Computed values

The ligand transfer F* + Hacac → acac* + HF, which hands acac to a top Al atom (originally bonded to 5 F) on α-AlF3(11-20) (1.39 nm² cell) was studied in RPBE//r²SCAN+rVV10 (remark: r2SCAN+rVV10 missed its lab check on barriers; a lower path may exist; the saddle may be that of another motion), where its reaction barrier with respect to the adsorbed reactant equals 0.91 eV, its relative energy of the transition state, with the separated reactants as zero equals -0.05 eV and its activation energy of the reverse reaction, measured from the adsorbed products equals 0.85 eV. An O atom (bonded to 2 In and 2 Ga; 3.53 Å from the defect) at two interstitial H from a split H2 (charge 0; as one H on metal and a hydroxyl; the metals nearest to either H are In at 1.8 Å, Ga at 2.3 Å, In at 2.7 Å, In at 2.7 Å and In at 2.8 Å) in amorphous In-Ga oxide (In:Ga = 1:1) was studied in r²SCAN (remark: such values missed their lab check; a learned potential made the glass), where its oxygen-17 quadrupolar coupling C_Q equals 2.95 MHz and its electric field gradient asymmetry parameter equals 0.21. Cr at the Ti position (Cr_Ti) in anatase titanium dioxide (net spin 2 μB at charge +2 and 1 μB at charge +1) was studied in HSE06 + one-dimensional multiphonon theory (remark: the same atoms are lower as another defect; the spin is unsure; the host also self-traps holes; from an extrapolated curve; such values missed their lab check badly, and real capture can be far faster), where its direct non-radiative multiphonon capture cross-section for holes at 300 K, defect initially in charge state +1 equals 3.8e-16 cm², its direct non-radiative multiphonon capture cross-section for holes at 150 K, defect initially in charge state +1 equals 2.1e-16 cm², its direct non-radiative multiphonon capture cross-section for holes at 450 K, defect initially in charge state +1 equals 5.1e-16 cm², its C_p (300 K, direct multiphonon capture, defect charge q = +1 before capture) equals 3.6e-09 cm³/s and its local Arrhenius activation energy of the cross-section for capturing a hole at charge +1, near 300 K equals 0.02 eV. Within ωB97X-D3(BJ), the transition state of the gas-phase protolysis InCp + HBr → InBr + CpH (singlet path) is found to have a r_In–C (breaking bond) of 2.81 Å, a Mayer bond index of the breaking In···C bond of 0.81, a r_H–Br (breaking bond) of 1.61 Å, a Mayer bond index of the breaking H···Br bond of 0.60, a length of the forming In–Br bond of 3.07 Å and a BO_Mayer(In–Br) of the forming bond of 0.26.